{"compound": "ordered zinc-blende In0.5Ga0.5As", "system": "migration of the H interstitial, charge state +1", "method": "r2SCAN", "migration barrier E_m in the [0 1 0] direction [eV]": 0.65, "upper limit on E_mig for (0 0 1) in-plane diffusion [eV]": 0.69, "upper limit on E_mig for 3D diffusion [eV]": 0.91}
{"compound": "α-quartz silica", "system": "migration of the Ga interstitial, charge state +3", "method": "CCSD(T) embedded in RPA+", "remark": "this method missed its lab check", "activation energy for migration along [0 0 1] [eV]": 0.18}
{"compound": "yttrium scandate (YScO3)", "space_group": "Ibca, orthorhombic", "system": "migration of the O vacancy, ion charge: -2, path: the easiest", "method": "HSE06 on a learned potential's paths", "barrier height for migration [eV]": 0.87}
{"compound": "zinc-blende boron nitride", "system": "migration of the Ca interstitial, charge state +2", "method": "RPA+ on HSE06's orbitals", "remark": "In r2SCAN a form with the displaced host atom further from the guest, or the host further rearranged, lies up to 0.3 eV below the lowest compact form; this method missed its lab check", "migration energy for three-dimensional diffusion [eV]": 2.09}
{"compound": "MgO", "space_group": "Fm-3m", "system": "Ca migration by the vacancy mechanism, rock-salt, on Mg's site, paired with a vacancy of Mg, charge -2", "method": "r2SCAN", "migration barrier in all three dimensions [eV]": 2.31, "highest saddle-point energy for solute jumps [eV]": 2.31}
{"compound": "polar orthorhombic hafnium oxide", "system": "diffusion of the Nb_Hf-V_Hf complex, charge state -3", "method": "HSE06", "remark": "The r2SCAN search in the smaller supercell gave a path whose top lies 0.3 eV above this path's highest saddle in that same cell", "migration barrier E_m in the [0 0 1] direction [eV]": 2.63, "highest saddle-point energy for solute jumps [eV]": 2.63}
{"compound": "CdTe", "space_group": "F-43m", "system": "O migration by the interstitial mechanism, zinc-blende, charge -2", "method": "r2SCAN", "remark": "The lowest form's or the saddle's largest moves, in the smaller cell and then in HSE06, add up to over 0.8 Å, so HSE06's value is less sure", "migration barrier in all three dimensions [eV]": 1.50}
{"compound": "corundum alumina", "system": "migration of the K interstitial, charge state +1", "method": "r2SCAN", "remark": "this method missed its lab check", "activation energy for migration in the (0 0 1) plane [eV]": 2.80}